r2SCAN+rVV10 predicts that MeOH adsorbed on GaAs(100)-(2×2), ending in As dimers with one H each (coverage 0.78 per nm², intact) has a substrate deformation energy E_def,sub of 0.01 eV, a distortion energy of the adsorbate, E_dist,ads of 0.00 eV, an adsorbate-slab interaction energy, excluding deformation energies of -0.42 eV, a change in nonlocal dispersion energy on adsorption of -0.16 eV, an adsorption-induced change in zero-point energy of 0.02 eV and a highest harmonic wavenumber of the adsorbate of 3657 cm⁻¹. RPBE//r2SCAN+rVV10 predicts that the reaction H* + H* → H2(g) (recombinative desorption) at two bonded surface atoms (In-H and As-H) on otherwise clean GaAs(110) (1.35 nm² cell) (remark: not checked against measurements) has an energy of reaction to the separated products of -0.32 eV, a reaction energy, final state = products on the surface before desorption of -0.26 eV and a desorption energy E_des (gaseous product) of -0.06 eV. DFT-HSE06 gives the germanium–vacancy pair (VC–GeC) in cubic diamond (carbon) (charge -1, spin 1/2, about C2h symmetry, nucleus: C with 3 C at 1.51 to 1.54 Å and 1 Ge at 2.00 Å, 2.74 Å from the atom with the most spin, mean of 2 alike) a smallest-magnitude principal component of the carbon-13 HFC tensor of -12.4 MHz, an intermediate-magnitude principal value of the ¹³C hyperfine tensor of -12.7 MHz, a largest-magnitude principal value of the ¹³C hyperfine tensor of -16.1 MHz and a core polarisation term of the ¹³C isotropic HFCC of 1.35 MHz. r2SCAN+rVV10 gives an isolated V adatom on Cu(111) (remark: this method missed its lab check on barriers) a surface migration energy by the hopping mechanism, easiest direction of 0.037 eV.